DFT results

* HNEt2 adsorbed on amorphous SiO2 with 4.1 OH per nm², not dissociated, surface concentration 0.69E14 cm-2: ωB97M-V//r²SCAN+rVV10 (remark: the same calculation in r2SCAN+rVV10 missed its lab check; one small patch, and a learned potential made the glass; the surface is metastable, as it has a lower form; at best metastable, as a reacted form is lower in r2SCAN+rVV10) adsorption energy (negative if bound) -1.03 eV
* Zr(NMe2)4 adsorbed on bare monoclinic HfO2(-111), not dissociated, surface concentration 0.76E14 cm-2: ωB97M-V//r²SCAN+rVV10 (remark: not checked against measurements) adsorption energy (negative if bound) -4.21 eV
* H2Se adsorption on Si(100)-2×1 with a single Cl on each atom of every dimer, not dissociated, surface concentration 0.85E14 cm-2: ωB97M-V//r²SCAN+rVV10 (remark: not checked against measurements) adsorption energy (negative if bound) -0.18 eV
* BuNH2 adsorbed on amorphous Al2O3 with 7.2 OH per nm², not dissociated, surface concentration 0.90E14 cm-2: r²SCAN+rVV10 (remark: not checked against measurements; one small patch, and a learned potential made the glass; the surface is metastable, as it has a lower form) adsorption energy (negative if bound) -1.68 eV
* H2O(ads) on PhEt/Ru(0001) (PhEt coverage 1.3 nm⁻²), 1.59 nm² cell, PhEt: ethylbenzene: r²SCAN+rVV10//rev-vdW-DF2 (remark: the same calculation in rev-vdW-DF2 missed its lab check on clean surfaces) adsorption energy (negative if bound) -0.66 eV